DFT results

compound; symmetry; theory; remark; result
SrCaSi(001) (Pnma)/MgV2O6(001) (C2/m); -; r2SCAN+rVV10; -; "work of separation 2.88 J m⁻²; shortest nearest-neighbor distance across the interface 2.19 angstrom; interface dipole (ID) -2.23 eV"
Mo(110) on Al2O3(01−12) (corundum type); -; r2SCAN+rVV10; this method failed a lab check: a work of adhesion's change between two substrates; "work of separation 1.82 J m⁻²; interfacial work of adhesion (bounded above by 2γ of the metal) 1.82 J m⁻²; equilibrium contact angle 117 °"
Pm-3m HfRu(111) on C2/c VS4(11-1); -; r2SCAN+rVV10; this method failed a lab check: work of separation; work of separation 3.75 J m⁻²
InTe(100) (Fm-3m)/BaAgP(10-10) (P6_3/mmc); -; r2SCAN+rVV10; this method failed a lab check: work of separation; work of separation 0.807 J m⁻²
Sb2Te3(0001) (R-3m)/MoS2(0001) (R3m) interface; -; r2SCAN+rVV10 with HSE06 band edges; -; "VBM of Sb2Te3 relative to MoS2 0.826 eV; CBM of Sb2Te3 relative to MoS2 -0.373 eV"
LaPd3(100) (Pm-3m)/LaOBr(001) (P4/nmm) contact; -; r2SCAN+rVV10 with HSE06 band edges; this method failed a lab check: a barrier's change between two metals on one substrate; "electron injection barrier 1.57 eV; hole injection barrier 3.46 eV"
BiO2(100) (C2/c)/ScAl3N4(010) (Cm) [wurtzite (11-20)]; -; r2SCAN+rVV10; -; "work of separation 2.24 J m⁻²; shortest nearest-neighbor distance across the interface 1.75 angstrom; interface dipole (ID) -0.418 eV"
VFeSb; F-43m; DFT (r2SCAN); -; K_0 66 GPa
Fd-3m LiZn(100) on Ibam SiSe2(010); -; r2SCAN+rVV10; this method failed a lab check: work of separation; work of separation 0.406 J m⁻²
MgAl2C2(10-11) (P-3m1)/LaFeO3(001) (Pnma) interface, coincidence cell 2; -; r2SCAN+rVV10 with HSE06 band edges; -; "VBM of MgAl2C2 relative to LaFeO3 2.02 eV; CBM of MgAl2C2 relative to LaFeO3 0.884 eV"
NbC(100) (Fm-3m)/BeAl2O4(100) (Pnma), coincidence cell 2; -; r2SCAN+rVV10; -; "shortest nearest-neighbor distance across the interface 2.08 angstrom; interface dipole (ID) -0.291 eV"
Ca(110) (Fm-3m)/Zn2SiO4(11-20) (R-3); -; r2SCAN+rVV10; this method failed a lab check: work of separation; work of separation 2.94 J m⁻²
Ta in Ag at 600 K; -; DFT (r2SCAN); -; "grain boundary segregation free energy -0.129 eV; segregation energy at the most favorable site -0.176 eV; ΔV per solute atom 0.152 Å3"
NiAl(111) (Pm-3m)/Ba2ZnN2(110) (I4/mmm) contact, coincidence cell 4; -; r2SCAN+rVV10 with HSE06 band edges; this method failed a lab check: a barrier's change between two metals on one substrate; "electron injection barrier 0.0808 eV; hole injection barrier 1.10 eV"
Rb2O(111) (Fm-3m)/BaSnO3(110) (Pm-3m) interface; -; r2SCAN+rVV10 with HSE06 band edges; -; "VBM of Rb2O relative to BaSnO3 2.53 eV; CBM of Rb2O relative to BaSnO3 2.70 eV"
Co2MnGe(100) (Fm-3m)/AlGaAs2(001) (P-4m2) [zincblende (100)] contact, coincidence cell 3; -; r2SCAN+rVV10 with HSE06 band edges; this method failed a lab check: a barrier's change between two metals on one substrate; "electron injection barrier 1.30 eV; hole injection barrier 0.451 eV"
Fe(110) on TaN(11−20) (ε-TaN type); -; r2SCAN+rVV10; -; "work of separation 3.21 J m⁻²; interfacial work of adhesion (bounded above by 2γ of the metal) 3.21 J m⁻²; equilibrium contact angle 82.5 °; interface spacing 1.70 angstrom"
P-4m2 InGaSb2(100) [zincblende (110)] on Fm-3m PbTe(110), fit 3; -; r2SCAN+rVV10; -; "work of separation 0.823 J m⁻²; shortest nearest-neighbor distance across the interface 2.89 angstrom; interface dipole (ID) 0.271 eV"
ZnSe(100) (F-43m)/Ag2ZnSnS4(001) (I-42m) interface; -; r2SCAN+rVV10 with HSE06 band edges; -; "VBM of ZnSe relative to Ag2ZnSnS4 0.929 eV; CBM of ZnSe relative to Ag2ZnSnS4 1.95 eV"
Sr2PdO3(001) (Immm)/GaAs(111)B (F-43m) interface; -; r2SCAN+rVV10 with HSE06 band edges; -; "VBM of Sr2PdO3 relative to GaAs -0.972 eV; CBM of Sr2PdO3 relative to GaAs -0.247 eV"
P63/mmc Ho(10-10) on P63/mmc Mg3BN3(10-10); -; r2SCAN+rVV10; this method failed a lab check: work of separation; work of separation 2.13 J m⁻²
SrMg2N2(10-11) (P-3m1)/Al2O3(01-12) (R-3c) interface, coincidence cell 2; -; r2SCAN+rVV10 with HSE06 band edges; -; "VBM of SrMg2N2 relative to Al2O3 3.36 eV; CBM of SrMg2N2 relative to Al2O3 -1.89 eV"
Sr(0001) (P6_3/mmc)/Zr2N2S(0001) (P6_3/mmc) contact; -; r2SCAN+rVV10 with HSE06 band edges; this method failed a lab check: a barrier's change between two metals on one substrate; "electron injection barrier -0.291 eV; hole injection barrier 1.72 eV"
Ag2GeS3(100) (Cmc2_1)/CuGaS2(101) (I-42d) interface; -; r2SCAN+rVV10 with HSE06 band edges; -; "VBM of Ag2GeS3 relative to CuGaS2 -0.534 eV; CBM of Ag2GeS3 relative to CuGaS2 -1.10 eV"
BaZnO2(10-12) (P3_121)/AlGaAs2(100) (P-4m2) [zincblende (110)] interface, coincidence cell 2; -; r2SCAN+rVV10 with HSE06 band edges; -; "VBM of BaZnO2 relative to AlGaAs2 -2.35 eV; CBM of BaZnO2 relative to AlGaAs2 -0.117 eV"
Hg0.3125Zn0.4375Cd0.25S/GaAs heterojunction (substrate: GaAs(110)); -; HSE06 + SOC; this method failed a lab check: barrier for electrons; CBM of GaAs relative to Hg0.3125Zn0.4375Cd0.25S 0.638 eV
Sc5HfC4; C2/m; DFT (r2SCAN); -; "mass per unit volume 4.82 g/cc; energy relative to competing phases 21 meV atom⁻¹; cohesion energy 6.38 eV/atom; DOS at the Fermi level 0.19 per eV per atom"
vertical phosphorene/ZrNCl heterostructure of monolayers; -; r2SCAN+rVV10 with HSE06 band edges; -; CBM of phosphorene relative to ZrNCl 0.685 eV
In(101) (I4/mmm)/Nb5N6(0001) (P6_3/mcm); -; r2SCAN+rVV10; -; "work of separation 1.74 J m⁻²; shortest nearest-neighbor distance across the interface 2.89 angstrom; Φ(In) − Φ(Nb5N6) 0.422 eV"
Sb(0001) on rock salt-type HfC(110); -; r2SCAN+rVV10; -; interface spacing 1.65 angstrom
Mo2Si; I4/mcm; DFT (r2SCAN); -; computed E_g 0.00 eV
Im-3m Na(110) on P6/mmm VB2(10-11), fit 4; -; r2SCAN+rVV10; -; "work of separation 1.28 J m⁻²; shortest nearest-neighbor distance across the interface 2.57 angstrom; Φ(Na) − Φ(VB2) -1.85 eV"